Computed values

Ca-Ga-Sn compound CaGa2Sn [Pnma], (1 0 0) surface plane, 10.7-Å-thick slab | DFT-r2SCAN | work function Φ 3.7 eV
AlB2-type ThSi2 (11-20), 12.3-Å-thick slab | DFT-r2SCAN | density of states within about 0.2 eV of the Fermi energy 0.556 states/eV per atom
Pb4SnSe2Te3 (0 1 0) [Imm2], 12.6-Å-thick slab | DFT-HSE06 | E_vac − E_CBM 3.2 eV
lanthanum palladium germanide (La2PdGe2) [C2/m] | DFT-r2SCAN | volume per atom 25 A^3/atom